Computed values

a-Ta2O5 (4.7 OH/nm²), N atom (in C8H24N4Ta; bonded to 2 C and Ta; accepting an H bond from O; one of 4 alike) of the adsorbed product of the step O-H* + Ta(NMe2)5 → O-Ta(NMe2)4* + HNMe2, at a coverage of 0.79/nm²; r2SCAN on r2SCAN+rVV10 geometries (remark: one small patch, and a learned potential made the glass; the surface is metastable, as it has a lower form; the product may have lower forms); Bader charge of N (ground state): -1.26 e; Bader charge of N (with the core hole, counting its charge): -1.19 e; adsorbate's gain of Bader electrons with the core hole (which overstates the charge transfer): 0.16; range of the initial-state N 1s shifts over the like atoms (highest less lowest): 0.41 eV
gas-phase formation of Si(CH3)4 and Al(CH3)2F from SiF(CH3)3 and Al(CH3)3 via ligand exchange; transition-state theory with Eckart tunneling on PBE0-D3(BJ)//ωB97X-D3(BJ) (remark: not checked against measurements); log10 of the rate constant in cm³ molecule⁻¹ s⁻¹ (100 °C, high-pressure limit): -24.8; log10 of the rate constant in cm³ molecule⁻¹ s⁻¹ (200 °C, high-pressure limit): -22.7; log10 of the rate constant in cm³ molecule⁻¹ s⁻¹ (300 °C, high-pressure limit): -21.4; log10 of the rate constant in cm³ molecule⁻¹ s⁻¹ (400 °C, high-pressure limit): -20.3
surface reaction MoBr4(ads) + B(ads) → MoBr3(ads) + BBr(ads) on Mo(110) bearing 23.2 preadsorbed B per nm², 1.12 nm² of surface per periodic cell; optB88-vdW//rev-vdW-DF2 (remark: the same calculation in rev-vdW-DF2 missed its lab check on clean surfaces' barriers; the path may rise further; only an estimate, as no saddle converged); activation barrier from the separately adsorbed reactants: 0.60 eV
amorphous-phase Zn2SiO4, reaction Zn-O + HCl → Zn-Cl + H-O of one molecule with one Zn-O bond, for one 1.95 Å Zn–O linkage taken as typical, its attacked Zn having 4 bonds to O and its outgoing O having 1 to Si and 2 to Zn, at 109° and 135° to the linkage; rev-vdW-DF2 on r2SCAN+rVV10 geometries (remark: the same calculation in r2SCAN+rVV10 missed its lab check on reaction energies; a learned potential made the glass; other bonds change too; the search is unsure in glasses with a metal; the molecule falls apart with no barrier); reaction energy (from the free gas and the empty glass, negative if favourable): 1.04 eV
TiB2 (P6/mmm), Ir on B's site, rich limits set by the pure elements or spontaneous vacancies, ignoring other compounds; optB86b-vdW on r2SCAN geometries (remark: not checked against measurements; may not be converged with the cell's size); solution energy (Ti-rich, Ir from bulk Ir): 4.72 eV; solution energy (B-rich, Ir from bulk Ir): 6.36 eV
hydroxylated m-HfO2(-111) with 2.3 terminal OH, 2.3 bridging OH and 2.3 H2O per nm², surface Hf atom (bonded to 6 O, and to N of the adsorbate; 1.9 Å below the adsorbate-free surface's top heavy atom) beside the adsorbed product of the step O-H* + Zr(NMe2)4 → O-Zr(NMe2)3* + HNMe2, at a coverage of 0.76/nm²; r2SCAN+rVV10 (remark: the product may have lower forms); shortest bond length Hf-O: 2.03 Å; longest bond length Hf-O: 2.31 Å; bond length Hf-N (to the adsorbate): 2.44 Å
monocation [Ni(C3H4N2)2(OH)(H2O)3]⁺ in water solution, octahedral, triplet, ligand bound by 2 ring N, protonated at ring N ×2; ligand, in any protonation state: pyrazole; B3LYP-D4/C-PCM with 12 explicit outer waters; mean bond length from Ni to the ligand's ring N: 2.079 Å; mean bond length from Ni to hydroxide: 2.054 Å; mean bond length from Ni to water: 2.142 Å; number of hydrogen bonds donated to the outer waters: 7; number of hydrogen bonds accepted from the outer waters: 4
B at the Si site with added H near the SiO2/Si(001) interface, interface structure 2, z = 8.0 Å into Si, with z = 0 at interface 1; DFT (r2SCAN) (remark: one site in one model; not checked against measurements); passivation reaction energy (negative if exothermic) exchanging atoms with H2 molecules (Fermi level at mid-gap of Si): 0.57 eV